Calculated properties

Calculations on an iridium interstitial in 4H-silicon carbide (P63mc, No. 186) (4H polytype, charge -1) with r2SCAN (remark: such values missed their lab check; the frozen core may make Si's shifts 10 to 20% too large) yield a ΔEB(Si 2p) w.r.t. perfect bulk (initial-state approx., 1 atom, 2.2 Å from defect center) of -0.60 eV, an initial-state EB(defective) − EB(pristine) for Si 2p, averaged over 2 atoms 2.3 Å from the defect center of -0.21 eV, an initial-state EB(defective) − EB(pristine) for Si 2p, averaged over 2 atoms 2.4 Å from the defect center of -0.48 eV, a ΔEB(Si 2p) w.r.t. perfect bulk (initial-state approx., 1 atom, 2.6 Å from defect center) of -0.28 eV, an initial-state Si 2p BE shift vs. pristine bulk (one atom at 3.7 Å from the defect center, lower-valued of 2 distinct environments there) of -0.80 eV and an initial-state chemical shift of the silicon 2p binding energy, referenced to the perfect lattice, for the atom with the higher value of 2 distinct kinds lying 3.7 Å from the centre of the defect of -0.62 eV.